Simulation summary

compound	case	method	remark	result
4H-SiC (P63mc) with Se on 2.78% of the C sites (1.3×10²¹ cm⁻³)	periodic array of neutral dopants, site beside 4 Si (hexagonal), at the undoped r2SCAN lattice, site symmetry m, no spin-orbit coupling	HSE06 on r²SCAN geometries	not checked against measurements; another form is close in energy, and other methods may prefer it	calculated mean energy of the impurity band in the gap (above the valence band edge) 2.13 eV; calculated bottom of the impurity band in the gap (above the valence band edge) 1.90 eV; calculated top of the impurity band in the gap (above the valence band edge) 2.33 eV; filling of the impurity band in the gap 100 %; share on Se of the impurity band in the gap 3 %; share on Se's neighbors of the impurity band in the gap 25 %
Zn₂SnO₄ (P₄₁₂₂) doped to 3.1×10²¹ cm⁻³ with Ce on the Sn sublattice (25% of sites)	periodic array of neutral dopants, at the undoped r2SCAN lattice, no spin-orbit coupling	LAK on r²SCAN geometries	not checked against measurements	calculated mean energy of the impurity band in the gap (above the valence band edge) 2.36 eV; calculated bottom of the impurity band in the gap (above the valence band edge) 2.35 eV; calculated top of the impurity band in the gap (above the valence band edge) 2.37 eV; filling of the impurity band in the gap 0.0 %; share on Ce of the impurity band in the gap 99 %; share on Ce's neighbors of the impurity band in the gap 0.0 %
2H-MoS₂ (space group P63/mmc) with Ge replacing 2.08% of the S atoms (7.7×10²⁰ cm⁻³)	bulk layered crystal, periodic array of neutral dopants, at the undoped r2SCAN+rVV10 lattice, no spin-orbit coupling	LAK on r²SCAN+rVV10 geometries	not checked against measurements; the valence band edge is ill-defined	calculated mean energy of the impurity band in the gap (above the valence band edge) 0.12 eV; calculated bottom of the impurity band in the gap (above the valence band edge) 0.04 eV; calculated top of the impurity band in the gap (above the valence band edge) 0.31 eV; filling of the impurity band in the gap 0.0 %; share on Ge of the impurity band in the gap 24 %; share on Ge's neighbors of the impurity band in the gap 23 %
P63mc 4H-SiC with 6.25% O occupancy of the C sublattice (3.0×10²¹ cm⁻³)	periodic array of neutral dopants, site beside 4 Si (hexagonal), at the undoped r2SCAN lattice, site symmetry m, no spin-orbit coupling	DFT-r2SCAN	not checked against measurements; the structure may be peculiar to so small a cell; another form is close in energy, and other methods may prefer it	calculated mean energy of the impurity band in the gap (above the valence band edge) 1.31 eV; calculated bottom of the impurity band in the gap (above the valence band edge) 0.28 eV; calculated top of the impurity band in the gap (above the valence band edge) 1.81 eV; filling of the impurity band in the gap 100 %; share on O of the impurity band in the gap 6 %; share on O's neighbors of the impurity band in the gap 44 %
3C-SiC (F-43m) with S on 6.25% of the Si sites (3.0×10²¹ cm⁻³)	periodic array of neutral dopants, at the undoped r2SCAN lattice, site symmetry 3m, no spin-orbit coupling	TASK on r²SCAN geometries	not checked against measurements; another form is close in energy, and other methods may prefer it	calculated mean energy of the impurity band in the gap (above the valence band edge) 1.39 eV; calculated bottom of the impurity band in the gap (above the valence band edge) 0.95 eV; calculated top of the impurity band in the gap (above the valence band edge) 1.57 eV; filling of the impurity band in the gap 100 %; share on S of the impurity band in the gap 25 %; share on S's neighbors of the impurity band in the gap 38 %
Br-doped In₂O₃ (Ia-3, 4.17% of O sites substituted, 1.9×10²¹ cm⁻³)	periodic array of neutral dopants, at the undoped r2SCAN lattice, no spin-orbit coupling	DFT-r2SCAN	not checked against measurements	calculated mean energy of the impurity band in the gap (above the valence band edge) 0.11 eV; calculated bottom of the impurity band in the gap (above the valence band edge) 0.04 eV; calculated top of the impurity band in the gap (above the valence band edge) 0.15 eV; filling of the impurity band in the gap 100 %; share on Br of the impurity band in the gap 12 %; share on Br's neighbors of the impurity band in the gap 2 %